Relaxed structures from a DFT study of O on B's site beside O on N's site in free-standing monolayer h-BN

They can include metastable forms and reference structures, such as a clean host or a free molecule. Learned potentials proposed many of the starting structures, and made any amorphous part.

A slab (B80N80O2, net moment 2 μB), relaxed in HSE06:
162
Lattice="22.4557 0 0 -11.2278 19.4472 0 0 0 16" pbc="T T F"
N 9.867 18.608 7.029
B 19.975 0.005 7.185
N 20.004 1.448 7.22
O 0.007 1.555 7.211
B -1.21 2.189 7.244
B 12.479 0.001 7.337
B 14.978 0.001 7.308
B 17.475 0.001 7.267
N 12.48 1.441 7.339
N 14.981 1.441 7.305
N 17.486 1.443 7.263
B 13.731 2.16 7.329
B 16.234 2.16 7.294
B 18.742 2.16 7.262
N -1.242 3.624 7.318
N 13.728 3.6 7.347
N 16.227 3.601 7.317
N 18.725 3.603 7.3
B -2.492 4.334 7.327
B 14.977 4.319 7.346
B 17.474 4.32 7.325
N 3.748 16.568 7.35
B 2.5 17.289 7.342
B 4.997 17.288 7.334
B 7.494 17.285 7.341
N 0.001 18.729 7.35
N 2.5 18.729 7.325
N 4.997 18.728 7.299
N 7.489 18.726 7.252
B 7.482 0.001 7.405
B 9.98 0.001 7.366
N 7.477 1.441 7.416
N 9.979 1.441 7.373
B 1.21 2.179 7.427
B 8.729 2.159 7.4
B 11.23 2.159 7.363
N 1.246 3.617 7.433
N 8.73 3.599 7.414
N 11.229 3.599 7.379
B 0.002 4.342 7.38
B 7.482 4.319 7.438
B 9.98 4.318 7.406
B 12.479 4.318 7.375
N -2.492 5.772 7.365
N 0.003 5.778 7.403
N 7.484 5.759 7.447
N 9.981 5.758 7.425
N 12.478 5.759 7.4
N 14.975 5.759 7.374
N 17.471 5.762 7.358
B -3.741 6.487 7.374
B -1.246 6.494 7.391
B 1.25 6.493 7.436
B 8.733 6.478 7.444
B 11.23 6.478 7.425
B 13.726 6.478 7.401
B 16.222 6.48 7.38
N -3.74 7.927 7.397
N -1.246 7.932 7.408
N 1.25 7.932 7.437
N 11.23 7.918 7.449
N 13.726 7.919 7.428
N 16.221 7.921 7.406
B -4.988 8.644 7.409
B -2.494 8.649 7.407
B 2.498 8.649 7.447
B 14.973 8.639 7.428
B 0.002 8.651 7.423
N -4.988 10.084 7.423
N -2.493 10.089 7.414
N 0.002 10.09 7.422
N 2.498 10.089 7.44
N 14.973 10.08 7.448
B -6.235 10.801 7.44
B -3.741 10.806 7.418
B -1.246 10.809 7.415
B 1.25 10.809 7.426
B 3.746 10.807 7.444
N -6.234 12.241 7.449
N -3.741 12.247 7.418
N -1.246 12.249 7.408
N 1.25 12.249 7.413
N 3.746 12.247 7.43
B -4.988 12.964 7.432
B -2.493 12.968 7.408
B 0.003 12.969 7.402
B 2.498 12.969 7.411
B 4.994 12.966 7.435
N -4.989 14.406 7.432
N -2.494 14.409 7.398
N 0.002 14.409 7.385
N 2.498 14.409 7.388
N 4.994 14.406 7.411
B -3.742 15.127 7.411
B -1.246 15.129 7.384
B 1.251 15.129 7.375
B 3.747 15.128 7.382
B 6.242 15.126 7.414
N -3.743 16.568 7.404
N -1.247 16.569 7.371
N 1.251 16.569 7.355
N 6.244 16.566 7.362
N 8.735 16.551 7.433
B -4.99 17.287 7.436
B -2.495 17.289 7.382
B 0.002 17.289 7.357
B 9.998 17.264 7.432
N -4.995 18.728 7.429
N -2.497 18.729 7.38
B 4.987 0.001 7.484
N 4.971 1.44 7.493
B 3.716 2.157 7.52
B 6.226 2.16 7.453
N 3.733 3.598 7.48
N 6.231 3.599 7.453
B 2.493 4.33 7.467
B 4.984 4.318 7.465
N 2.496 5.769 7.46
N 4.988 5.76 7.463
B 3.744 6.486 7.462
B 6.237 6.48 7.458
N 3.744 7.926 7.458
N 6.238 7.921 7.463
N 8.734 7.919 7.46
B 4.992 8.644 7.46
B 7.486 8.64 7.466
B 9.982 8.638 7.465
B 12.478 8.638 7.452
N 4.992 10.084 7.457
N 7.487 10.081 7.474
N 9.982 10.078 7.485
N 12.478 10.078 7.478
B 6.24 10.803 7.465
B 8.735 10.8 7.486
B 11.23 10.797 7.497
B 13.725 10.798 7.474
N 6.24 12.243 7.46
N 8.735 12.24 7.496
N 11.231 12.237 7.525
N 13.726 12.238 7.497
B -7.482 12.957 7.478
B 7.487 12.961 7.476
B 9.984 12.959 7.521
B 12.478 12.956 7.535
N -7.48 14.397 7.489
N 7.487 14.4 7.464
N 9.985 14.399 7.537
B -6.236 15.122 7.467
B 8.735 15.116 7.487
N -6.238 16.565 7.483
N 2.452 1.435 7.591
N 12.479 14.396 7.582
B 11.231 15.118 7.604
B 13.729 15.109 7.551
N -8.722 16.549 7.611
B -7.481 17.281 7.566
N -7.488 18.727 7.569
N 11.238 16.56 7.675
B 2.517 0.011 7.76
B 12.491 17.232 7.804
N -9.866 18.649 8.172
O -10.752 19.144 8.971

A slab (B80N80O2, charge -1, net moment 1 μB), relaxed in HSE06:
162
Lattice="22.4557 0 0 -11.2278 19.4472 0 0 0 16" pbc="T T F"
N 9.98 18.657 6.938
N 20.01 1.43 7.097
B 8.818 19.375 7.07
N 17.49 1.435 7.194
O 0.025 1.572 7.239
B 16.247 2.149 7.234
B 18.764 2.136 7.16
B -1.213 2.163 7.19
N 16.23 3.596 7.237
N 18.73 3.596 7.202
B -2.488 4.323 7.247
B 17.484 4.309 7.233
N 7.489 18.716 7.243
B 6.266 19.432 7.25
B 12.481 -0.002 7.343
N 12.48 1.44 7.33
N 14.983 1.438 7.277
B 11.232 2.158 7.35
B 13.737 2.155 7.301
N -1.24 3.619 7.265
N 13.73 3.598 7.298
B 12.483 4.316 7.333
B 14.984 4.313 7.276
N -2.492 5.771 7.289
N 12.479 5.758 7.346
N 14.976 5.758 7.295
N 17.473 5.759 7.266
B -3.739 6.482 7.289
B -1.248 6.489 7.34
B 13.729 6.477 7.331
B 16.226 6.476 7.292
N -3.742 7.926 7.317
N 16.221 7.92 7.317
B -4.989 8.643 7.325
B -2.496 8.647 7.345
B 14.973 8.64 7.344
N -4.991 10.084 7.343
B 9.968 17.341 7.311
N 2.497 18.726 7.343
N 4.994 18.723 7.312
B 3.756 19.442 7.309
B 7.477 0.001 7.39
B 9.979 0 7.365
N 7.476 1.442 7.409
N 9.978 1.441 7.367
B 8.728 2.159 7.393
N 8.731 3.6 7.405
N 11.23 3.599 7.354
B -0.002 4.335 7.363
B 7.481 4.319 7.434
B 9.982 4.318 7.385
N 0.001 5.778 7.377
N 7.484 5.76 7.441
N 9.981 5.759 7.397
B 1.246 6.491 7.426
B 8.733 6.481 7.426
B 11.231 6.479 7.381
N -1.248 7.932 7.361
N 1.246 7.933 7.427
N 8.733 7.92 7.439
N 11.229 7.919 7.399
N 13.726 7.919 7.352
B -0.002 8.65 7.398
B 2.494 8.649 7.449
B 9.981 8.643 7.429
B 12.478 8.641 7.387
N -2.497 10.089 7.361
N -0.003 10.09 7.406
N 9.98 10.081 7.448
N 12.476 10.08 7.409
N 14.971 10.081 7.363
B -6.239 10.804 7.357
B -3.745 10.806 7.354
B -1.25 10.809 7.385
B 1.245 10.809 7.429
B 11.228 10.806 7.442
B 13.723 10.804 7.396
N -6.238 12.243 7.367
N -3.745 12.247 7.361
N -1.251 12.249 7.388
N 1.243 12.248 7.428
N 13.723 12.241 7.416
B -4.994 12.966 7.364
B -2.499 12.968 7.373
B -0.003 12.969 7.405
B 2.493 12.968 7.441
B 14.968 12.964 7.395
N -7.485 14.401 7.407
N -4.993 14.406 7.369
N -2.499 14.408 7.372
N -0.005 14.408 7.397
N 2.489 14.406 7.428
B -6.244 15.126 7.396
B -3.748 15.128 7.369
B -1.251 15.129 7.38
B 1.245 15.128 7.404
B 3.742 15.127 7.427
N 8.721 16.549 7.433
N -6.242 16.567 7.42
N -3.748 16.569 7.369
N -1.252 16.569 7.371
N 1.244 16.567 7.385
N 3.738 16.565 7.393
N 6.23 16.56 7.397
B -4.998 17.288 7.392
B -2.5 17.288 7.368
B -0.001 17.288 7.371
B 2.497 17.287 7.374
B 4.996 17.285 7.367
B 7.495 17.286 7.353
N -4.998 18.729 7.398
N -2.5 18.729 7.37
N -0.001 18.728 7.359
B 4.978 0.001 7.459
N 4.972 1.442 7.494
B 1.209 2.184 7.457
B 3.711 2.156 7.539
B 6.223 2.159 7.452
N 1.25 3.628 7.452
N 3.734 3.602 7.499
N 6.232 3.601 7.458
B 2.492 4.333 7.483
B 4.981 4.319 7.476
N 2.496 5.775 7.465
N 4.987 5.762 7.47
B 3.741 6.488 7.469
B 6.235 6.481 7.459
N 3.742 7.929 7.464
N 6.237 7.922 7.464
B 4.99 8.646 7.468
B 7.485 8.644 7.458
N 2.492 10.089 7.45
N 4.988 10.085 7.472
N 7.484 10.082 7.47
B 3.741 10.808 7.464
B 6.237 10.806 7.477
B 8.733 10.807 7.468
N 3.738 12.245 7.462
N 6.233 12.242 7.482
N 8.731 12.242 7.483
N 11.228 12.241 7.467
B 4.988 12.968 7.47
B 7.483 12.968 7.487
B 9.979 12.973 7.483
B 12.472 12.968 7.463
N 4.983 14.403 7.456
N 7.477 14.398 7.486
N 9.979 14.402 7.495
N 12.475 14.401 7.507
B 6.237 15.128 7.45
B 8.728 15.136 7.485
B 11.222 15.143 7.533
B 13.718 15.121 7.475
N -8.731 16.556 7.548
B -7.494 17.283 7.508
N -7.49 18.729 7.527
N 2.457 1.439 7.623
N 11.226 16.568 7.591
B 2.508 0.005 7.767
B 12.463 17.242 7.76
N -9.844 18.637 8.214
O -10.68 19.131 9.062

A slab (B80N80O2, charge -1, net moment 1 μB), relaxed in HSE06:
162
Lattice="22.4557 0 0 -11.2278 19.4472 0 0 0 16" pbc="T T F"
O 0.001 1.632 7.222
B -1.199 2.224 7.517
B 1.201 2.225 7.521
N -1.241 3.655 7.611
N 1.242 3.655 7.62
B 0 4.377 7.634
N 2.403 1.449 7.743
N 20.054 1.448 7.739
N 18.739 3.602 7.741
B -2.489 4.352 7.715
B 2.489 4.352 7.732
N 0 5.805 7.729
B 7.451 -0.002 7.824
B 9.97 -0.001 7.821
B 12.487 -0.001 7.822
N 4.935 1.438 7.813
N 7.455 1.437 7.817
N 9.971 1.437 7.817
N 12.485 1.437 7.816
N 15.001 1.437 7.812
N 17.522 1.438 7.807
B 3.681 2.158 7.772
B 6.199 2.153 7.817
B 8.714 2.152 7.825
B 11.228 2.152 7.824
B 13.742 2.152 7.818
B 16.257 2.153 7.807
B 18.775 2.157 7.762
N 3.717 3.603 7.761
N 6.216 3.594 7.828
N 8.721 3.592 7.847
N 11.228 3.591 7.846
N 13.735 3.592 7.834
N 16.24 3.594 7.807
B 4.971 4.318 7.817
B 14.985 4.311 7.837
B 17.485 4.318 7.792
N -2.493 5.788 7.776
N 2.493 5.787 7.798
N 17.475 5.761 7.828
B -3.741 6.496 7.83
B -1.249 6.514 7.784
B 1.249 6.514 7.796
N -5.038 18.731 7.839
N -2.517 18.732 7.828
N 0 18.732 7.827
N 2.517 18.731 7.833
N 5.039 18.731 7.847
B -6.304 19.444 7.839
B 3.778 19.445 7.827
B 6.305 19.444 7.842
B 2.382 0.014 7.938
B 20.075 0.014 7.941
B 7.471 4.311 7.859
B 9.975 4.309 7.868
B 12.481 4.309 7.86
N 9.977 5.748 7.915
N 12.479 5.748 7.904
N 4.98 5.76 7.862
N 7.477 5.751 7.902
N 14.979 5.751 7.873
B 3.741 6.496 7.86
B 6.231 6.476 7.91
B 8.728 6.468 7.937
B 11.228 6.466 7.939
B 13.728 6.468 7.915
B 16.225 6.476 7.876
N -3.742 7.935 7.882
N -1.248 7.949 7.853
N 1.248 7.949 7.865
N 3.742 7.934 7.913
N 16.222 7.917 7.924
B -4.991 8.647 7.923
B -2.498 8.662 7.888
B 0 8.667 7.879
B 2.497 8.661 7.911
N -2.497 10.1 7.926
N 0 10.105 7.92
N 2.497 10.1 7.948
B -3.746 10.815 7.949
B -1.249 10.822 7.929
B 1.249 10.822 7.94
N -1.25 12.262 7.936
N 1.25 12.261 7.948
B -2.5 12.978 7.937
B 0 12.981 7.933
N -2.503 14.419 7.917
N 0 14.42 7.913
N 2.503 14.419 7.937
B -3.755 15.135 7.916
B -1.252 15.137 7.897
B 1.252 15.138 7.907
B 3.755 15.135 7.941
N -6.267 16.572 7.939
N -3.763 16.576 7.879
N -1.254 16.577 7.864
N 1.255 16.577 7.872
N 3.763 16.576 7.898
B -5.019 17.291 7.882
B -2.51 17.292 7.854
B 0 17.293 7.852
B 2.51 17.292 7.865
B 5.019 17.291 7.899
N -7.571 18.731 7.896
N 7.572 18.731 7.904
N 6.234 7.917 7.96
N 8.729 7.907 7.992
N 11.228 7.905 7.998
N 13.726 7.908 7.969
B 4.991 8.647 7.958
B 7.483 8.631 8.001
B 9.979 8.624 8.025
B 12.477 8.624 8.014
B 14.973 8.632 7.97
N -4.991 10.087 7.959
N 4.99 10.087 7.993
N 7.483 10.072 8.043
N 14.973 10.072 8.014
B 3.746 10.814 7.978
B 6.239 10.8 8.03
B 16.217 10.8 7.997
N -6.24 12.241 8.012
N 6.24 12.241 8.046
N -3.747 12.255 7.956
N 3.747 12.255 7.986
B -4.997 12.97 7.976
B 2.5 12.978 7.959
B 4.997 12.97 8.009
N -7.492 14.394 8.048
N -5.002 14.412 7.956
N 5.002 14.412 7.988
B -6.253 15.128 7.981
B 6.253 15.128 8.009
N 6.267 16.572 7.961
B -7.523 17.288 7.971
B 7.524 17.288 7.987
N 9.979 10.063 8.081
N 12.477 10.063 8.069
B 8.732 10.785 8.084
B 11.228 10.78 8.107
B 13.724 10.785 8.063
N 8.731 12.225 8.119
N 13.724 12.225 8.098
B 7.488 12.953 8.084
B 14.968 12.953 8.056
N 7.492 14.394 8.076
B 8.74 15.102 8.13
B 13.716 15.102 8.111
N -8.749 16.542 8.077
N 8.75 16.542 8.092
N 11.228 12.218 8.162
B 9.98 12.936 8.168
B 12.476 12.936 8.156
N 9.98 14.373 8.211
N 12.477 14.373 8.2
B 9.997 17.23 8.239
B 12.46 17.23 8.232
N -10.032 18.659 8.21
N 10.034 18.659 8.214
B 11.228 15.08 8.268
N 11.229 16.51 8.362
O 11.229 19.193 8.778

A slab (B80N80O2, charge -1, net moment 1 μB), relaxed in HSE06:
162
Lattice="22.4557 0 0 -11.2278 19.4472 0 0 0 16" pbc="T T F"
N 9.982 18.66 6.931
N 20.011 1.431 7.097
B 18.765 2.137 7.148
B 8.819 19.376 7.062
N 14.982 1.439 7.234
N 17.49 1.436 7.171
B 16.247 2.149 7.2
B -1.213 2.164 7.203
N 16.229 3.597 7.201
N 18.73 3.597 7.187
B -2.488 4.324 7.239
B 14.983 4.314 7.232
B 17.483 4.31 7.203
N 14.975 5.758 7.247
N 17.472 5.76 7.228
B 16.225 6.477 7.244
N 7.489 18.718 7.225
B 6.266 19.433 7.224
B 9.977 0.001 7.314
B 12.48 -0.001 7.288
N 9.977 1.442 7.323
N 12.479 1.441 7.278
O 0.024 1.572 7.268
B 11.231 2.159 7.303
B 13.736 2.155 7.253
N -1.241 3.62 7.274
N 11.229 3.6 7.31
N 13.729 3.599 7.251
B 12.482 4.317 7.286
N -2.493 5.771 7.27
N 12.478 5.759 7.3
B -3.739 6.483 7.253
B -1.249 6.49 7.323
B 11.23 6.48 7.341
B 13.728 6.478 7.282
N -3.743 7.927 7.267
N -1.249 7.933 7.325
N 13.724 7.92 7.301
N 16.22 7.921 7.261
B -4.99 8.644 7.265
B -2.497 8.648 7.294
B 12.477 8.642 7.342
B 14.972 8.641 7.287
N -4.992 10.085 7.273
N -2.498 10.09 7.294
N 14.97 10.082 7.303
B -6.24 10.805 7.29
B -3.746 10.808 7.281
B -1.251 10.81 7.319
B 13.721 10.804 7.344
N -6.239 12.244 7.3
N -3.746 12.248 7.282
N -1.252 12.25 7.312
B -4.995 12.968 7.291
B -2.5 12.969 7.294
B -0.004 12.97 7.335
B 14.967 12.965 7.339
N -4.994 14.408 7.302
N -2.5 14.41 7.293
N -0.006 14.409 7.324
B -6.245 15.127 7.345
B -3.749 15.13 7.3
B -1.252 15.13 7.305
B 1.245 15.129 7.34
N -3.749 16.57 7.312
N -1.253 16.57 7.302
N 1.243 16.568 7.321
N 3.737 16.566 7.349
B -2.501 17.29 7.309
B -0.002 17.289 7.306
B 2.497 17.287 7.32
B 4.996 17.286 7.332
B 7.495 17.287 7.332
B 9.969 17.342 7.297
N -2.501 18.73 7.322
N -0.003 18.729 7.3
N 2.496 18.727 7.29
N 4.994 18.724 7.277
B 3.756 19.443 7.266
B 7.476 0.002 7.359
N 7.475 1.443 7.388
B 6.222 2.16 7.449
B 8.726 2.16 7.362
N 8.729 3.601 7.379
B -0.003 4.336 7.375
B 7.48 4.32 7.422
B 9.98 4.319 7.351
N -0.001 5.779 7.378
N 7.483 5.761 7.428
N 9.98 5.76 7.365
B 1.245 6.493 7.424
B 8.732 6.481 7.403
N 1.245 7.934 7.409
N 8.732 7.921 7.417
N 11.228 7.92 7.361
B 7.484 8.645 7.442
B 9.98 8.643 7.4
B -0.003 8.651 7.363
B 2.493 8.65 7.43
N -0.004 10.091 7.353
N 2.491 10.09 7.417
N 9.979 10.081 7.421
N 12.475 10.081 7.366
B 1.244 10.81 7.381
B 3.74 10.809 7.435
B 8.732 10.808 7.448
B 11.227 10.806 7.408
N 1.242 12.249 7.37
N 3.737 12.247 7.427
N 11.227 12.241 7.436
N 13.722 12.242 7.367
B 2.492 12.969 7.392
B 4.987 12.969 7.442
B 12.472 12.968 7.426
N -7.486 14.402 7.359
N 2.488 14.407 7.374
N 4.982 14.404 7.425
B 3.741 15.129 7.384
B 6.236 15.129 7.425
B 13.717 15.121 7.44
N -6.244 16.568 7.383
N 6.23 16.561 7.37
N 8.721 16.551 7.413
B -5 17.29 7.353
N -4.999 18.731 7.374
B 4.977 0.002 7.454
N 4.972 1.443 7.5
B 1.208 2.185 7.484
N 1.249 3.629 7.477
N 3.733 3.603 7.52
N 6.231 3.602 7.459
B 2.49 4.335 7.502
B 4.98 4.32 7.486
N 2.494 5.776 7.475
N 4.986 5.764 7.475
B 3.74 6.489 7.471
B 6.234 6.482 7.453
N 3.741 7.93 7.456
N 6.235 7.923 7.453
B 4.988 8.647 7.456
N 4.987 10.086 7.453
N 7.483 10.083 7.454
B 6.236 10.807 7.459
N 6.232 12.243 7.462
N 8.73 12.243 7.464
B 7.482 12.969 7.468
B 9.978 12.974 7.459
N 7.476 14.399 7.466
N 9.978 14.402 7.472
N 12.475 14.401 7.474
B 8.727 15.137 7.464
B 11.222 15.143 7.508
N -8.731 16.555 7.525
B -7.495 17.284 7.488
N -7.491 18.73 7.524
N 2.457 1.44 7.647
B 3.71 2.157 7.558
N 11.226 16.568 7.573
B 12.463 17.24 7.746
B 2.508 0.004 7.776
N -9.843 18.631 8.214
O -10.679 19.113 9.069

A slab (B80N80O2, charge -2), relaxed in HSE06:
162
Lattice="22.4557 0 0 -11.2278 19.4472 0 0 0 16" pbc="T T F"
N 9.963 18.625 6.817
B 8.83 19.359 7.027
N 20.018 1.424 7.067
N 17.493 1.434 7.21
O 0.041 1.576 7.17
B -1.194 2.148 7.192
B 18.778 2.127 7.169
N 18.734 3.591 7.244
N 14.985 1.437 7.309
B 16.254 2.145 7.261
B 13.739 2.153 7.341
N 13.73 3.598 7.347
N 16.232 3.596 7.271
B -2.48 4.312 7.328
B 14.987 4.312 7.323
B 17.491 4.304 7.28
N 17.475 5.756 7.331
B 9.989 17.349 7.326
N 7.492 18.716 7.281
B 3.76 19.44 7.348
B 6.275 19.43 7.285
N 9.978 1.439 7.42
N 12.48 1.439 7.37
B 11.23 2.156 7.405
N -1.238 3.609 7.352
N 11.23 3.599 7.428
B 12.482 4.316 7.401
N -2.49 5.765 7.394
N 12.479 5.76 7.429
N 14.977 5.758 7.355
B -3.734 6.477 7.375
B 13.73 6.479 7.407
B 16.229 6.475 7.356
N -3.74 7.924 7.403
N 13.726 7.921 7.437
N 16.222 7.92 7.386
B -4.987 8.642 7.396
B -2.494 8.643 7.443
B 14.974 8.644 7.419
N -4.989 10.084 7.402
N -2.494 10.085 7.439
N 14.972 10.085 7.435
B -6.238 10.809 7.413
B -3.742 10.805 7.41
N -6.237 12.246 7.407
N -3.741 12.244 7.393
N -1.247 12.245 7.444
B -7.489 12.978 7.445
B -4.992 12.968 7.386
B -2.495 12.966 7.404
N -7.484 14.409 7.436
N -4.987 14.403 7.369
N -2.493 14.404 7.381
N 0 14.405 7.438
B -6.242 15.13 7.4
B -3.745 15.126 7.366
B -1.248 15.126 7.398
N -6.232 16.562 7.409
N -3.74 16.564 7.361
N -1.247 16.565 7.382
N 1.247 16.565 7.422
B -4.999 17.285 7.389
B -2.499 17.286 7.374
B 0.001 17.286 7.395
B 2.501 17.285 7.421
B 5.001 17.285 7.436
B 7.503 17.289 7.425
N -4.997 18.725 7.417
N -2.498 18.726 7.391
N 0 18.726 7.385
N 2.498 18.725 7.38
N 4.996 18.723 7.361
B -3.758 19.442 7.428
B -1.252 19.444 7.397
B 1.254 19.444 7.377
N 7.475 1.438 7.483
B 1.212 2.151 7.539
B 8.721 2.154 7.471
N 8.729 3.598 7.511
B 0 4.318 7.5
B 9.978 4.316 7.485
N 0 5.77 7.536
N 9.981 5.76 7.515
B -1.246 6.48 7.473
B 11.23 6.481 7.488
N -1.247 7.927 7.488
N 11.23 7.922 7.517
B -0.001 8.643 7.538
B 12.478 8.647 7.491
N -0.001 10.086 7.522
N 12.477 10.086 7.517
B -1.248 10.805 7.468
B 13.723 10.815 7.483
N 1.246 12.245 7.523
N 13.724 12.25 7.498
B 0 12.966 7.469
B 2.495 12.966 7.543
N 2.492 14.404 7.507
B 1.248 15.126 7.456
B 3.745 15.127 7.513
B -8.739 15.152 7.528
N 3.74 16.564 7.46
N 6.232 16.561 7.485
N 8.726 16.559 7.513
B -7.493 17.286 7.508
N -7.493 18.717 7.545
B -6.269 19.434 7.507
N 4.97 1.434 7.597
B 6.21 2.148 7.561
N 1.245 3.613 7.608
N 6.229 3.596 7.599
B 4.972 4.307 7.638
B 7.474 4.313 7.57
N 7.483 5.758 7.596
B 1.244 6.481 7.603
B 6.231 6.477 7.633
B 8.73 6.48 7.569
N 1.246 7.928 7.596
N 6.236 7.921 7.643
N 8.733 7.922 7.592
B 2.493 8.644 7.621
B 4.988 8.643 7.648
B 7.484 8.645 7.626
B 9.981 8.648 7.567
N 2.493 10.086 7.602
N 4.988 10.084 7.641
N 7.485 10.084 7.636
N 9.982 10.086 7.59
B 1.247 10.805 7.551
B 3.742 10.806 7.615
B 6.238 10.808 7.639
B 8.735 10.815 7.62
B 11.23 10.818 7.567
N 3.739 12.244 7.593
N 6.234 12.244 7.631
N 8.733 12.249 7.627
N 11.23 12.25 7.591
B 4.99 12.969 7.601
B 7.486 12.976 7.628
B 9.984 12.991 7.611
B 12.474 12.991 7.568
N 4.984 14.403 7.567
N 7.479 14.403 7.612
N 9.982 14.415 7.607
N 12.478 14.416 7.607
B 6.241 15.132 7.56
B 8.734 15.15 7.594
B 11.228 15.183 7.635
N -8.727 16.574 7.573
N 2.452 1.424 7.722
B 3.691 2.133 7.665
N 3.729 3.594 7.656
B 2.484 4.317 7.657
N 2.492 5.768 7.656
N 4.985 5.758 7.652
B 3.737 6.479 7.658
N 3.741 7.925 7.651
N 11.229 16.596 7.669
B -9.978 17.32 7.863
B -8.762 19.401 7.869
N -9.827 18.639 8.409
O -10.763 19.219 9.183

A slab (B80N80O2, charge +1, net moment 1 μB), relaxed in rev-vdW-DF2:
162
Lattice="22.5838 0 0 -11.2919 19.5581 0 0 0 16" pbc="T T F"
O 0 1.643 7.27
B -1.21 2.242 7.58
B 1.21 2.242 7.58
N -1.251 3.674 7.662
N 1.251 3.674 7.663
B 0 4.404 7.665
N 0 5.837 7.742
N 2.416 1.456 7.839
N 20.168 1.455 7.839
N 3.739 3.623 7.823
N 18.845 3.623 7.823
B -2.506 4.38 7.771
B 2.506 4.38 7.772
N -2.508 5.821 7.811
N 2.508 5.821 7.812
B -1.258 6.553 7.8
B 1.257 6.553 7.8
N 4.964 1.449 7.939
N 17.62 1.449 7.938
B 3.708 2.176 7.867
B 6.239 2.171 7.934
B 16.345 2.171 7.934
B 18.876 2.176 7.866
N 6.252 3.616 7.911
N 8.771 3.614 7.945
N 13.813 3.614 7.945
N 16.332 3.616 7.91
B 5.002 4.346 7.873
B 7.515 4.338 7.931
B 15.069 4.338 7.931
B 17.581 4.346 7.872
N 5.009 5.794 7.886
N 7.52 5.786 7.941
N 15.064 5.786 7.94
N 17.575 5.794 7.885
B -3.764 6.535 7.868
B 3.764 6.535 7.869
B 6.267 6.515 7.929
B 16.317 6.515 7.928
N -3.764 7.981 7.907
N -1.256 7.995 7.86
N 1.256 7.994 7.86
N 3.764 7.981 7.908
B -2.512 8.712 7.905
B 0 8.717 7.881
B 2.512 8.712 7.906
N -2.511 10.158 7.95
N 0 10.163 7.931
B 4.965 0.004 7.99
B 7.498 0.002 7.98
B 10.027 0.002 7.979
B 12.556 0.002 7.979
B 15.086 0.002 7.98
B 17.619 0.004 7.99
N 7.498 1.448 7.956
N 10.028 1.448 7.962
N 12.556 1.448 7.962
N 15.086 1.448 7.956
B 8.767 2.168 7.953
B 11.292 2.167 7.958
B 13.817 2.168 7.952
N 11.292 3.614 7.954
B 10.032 4.336 7.954
B 12.552 4.336 7.954
N 10.034 5.782 7.967
N 12.55 5.782 7.967
B 8.778 6.506 7.968
B 11.292 6.503 7.982
B 13.806 6.506 7.968
N 6.269 7.963 7.96
N 8.779 7.954 7.998
N 11.292 7.951 8.013
N 13.805 7.954 7.997
N 16.315 7.963 7.959
B -5.019 8.697 7.953
B 5.019 8.697 7.954
B 7.525 8.68 7.999
B 10.035 8.673 8.027
B 12.549 8.673 8.027
B 15.059 8.68 7.998
N -5.019 10.145 7.99
N 5.019 10.145 7.991
N 7.525 10.129 8.036
N 15.058 10.129 8.035
N 2.511 10.158 7.951
B -3.767 10.876 7.986
B -1.257 10.884 7.957
B 1.257 10.884 7.957
B 3.767 10.876 7.987
B 6.273 10.86 8.031
B 16.31 10.86 8.03
N -3.768 12.326 8.015
N -1.257 12.332 7.989
N 1.257 12.332 7.99
N 3.768 12.326 8.016
B -5.024 13.044 8.046
B 5.024 13.044 8.047
B -2.513 13.052 8.01
B 0 13.054 7.997
B 2.513 13.052 8.011
N -2.517 14.502 8.023
N 0 14.504 8.011
N 2.517 14.502 8.023
B -3.775 15.221 8.037
B -1.259 15.226 8.015
B 1.259 15.226 8.015
B 3.775 15.221 8.038
N -3.784 16.673 8.028
N -1.262 16.674 8.01
N 1.262 16.674 8.01
N 3.784 16.673 8.029
B -5.043 17.393 8.036
B -2.522 17.394 8.009
B 0 17.393 8.002
B 2.522 17.394 8.009
B 5.043 17.393 8.036
N -5.064 18.841 8
N -2.53 18.841 7.989
N 0 18.841 7.987
N 2.53 18.841 7.99
N 5.064 18.841 8
B 2.424 0.029 8.064
B 20.16 0.029 8.064
N 10.036 10.121 8.07
N 12.548 10.121 8.069
B 8.781 10.844 8.075
B 11.292 10.837 8.097
B 13.803 10.844 8.074
N -6.275 12.311 8.061
N 6.275 12.311 8.062
N 8.78 12.293 8.115
N 11.292 12.286 8.148
N 13.803 12.293 8.114
B 7.529 13.022 8.102
B 15.055 13.022 8.101
N -7.533 14.475 8.119
N -5.03 14.496 8.057
N 5.03 14.496 8.059
N 7.533 14.475 8.12
B -6.285 15.212 8.086
B 6.285 15.212 8.087
N -6.302 16.669 8.079
N 6.302 16.669 8.08
B -7.558 17.385 8.109
B 7.558 17.384 8.109
N -7.609 18.843 8.059
N 7.609 18.843 8.059
B 10.034 13.001 8.16
B 12.55 13.001 8.159
N 10.035 14.45 8.212
N 12.549 14.45 8.211
B 8.786 15.18 8.168
B 13.798 15.18 8.167
N -8.797 16.635 8.166
N 8.797 16.635 8.167
B 11.292 15.146 8.266
B 10.054 17.304 8.281
B 12.53 17.304 8.28
N -10.084 18.754 8.307
N 10.084 18.754 8.307
N 11.292 16.593 8.351
O 11.292 19.362 8.73
